Computed values

1. MnGa2 intermetallic (P4/mmm, #123), Mo_Mn, 25% Mo: LAK density of states within about 0.4 eV of the Fermi level 0.355 states/eV per atom, spin polarisation near the Fermi level -30.57 %, net spin moment of the cell 8.677 μB, largest spin moment on one atom 3.498 μB
2. YbMgSn intermetallic (P31m, #157), Ga_Sn (next to 3 Mg and 6 Yb), 1 in 9: hybrid DFT (HSE06) (remark: doubtful: it includes the strain energy of another functional's geometry) substitution energy 0.91 eV
3. PbCd3Se3Te (Pmm2): DD-r2SCANH calculated widest gap near the Fermi level 2.338 eV, calculated gap between filled and empty levels 2.338 eV
4. RbMgIrCl6 (rubidium magnesium iridium chloride) (P312, #149), (11-20) facet, 6.3 Å film: DFT (LDA) (remark: doubtful: it includes the strain energy of another functional's geometry) surface energy 0.49 J/m²
5. HfTiCu intermetallic, film with its surfaces parallel to the (110) planes, about 11 Å thick, with Pd for the outermost Cu: DFT-PBEsol work function 4.13 eV
6. Rh2Pd13 intermetallic (P-1, #2), Ag_Rh, 1 in 4: DFT-PBEsol density of states within about 0.4 eV of the Fermi level 1.656 states/eV per atom
7. tetragonal silver tantalate (100) surface, 8.3 Å film: MACE-MPA-0+D3(BJ) (machine-learned potential) surface energy 1.26 J/m²
8. SnTiS3Se, V_S (q = 0) (site 4 of 6) in a sheet, 36-atom cell: hybrid DFT (HSE06) (remark: doubtful) electron affinity 5.09 eV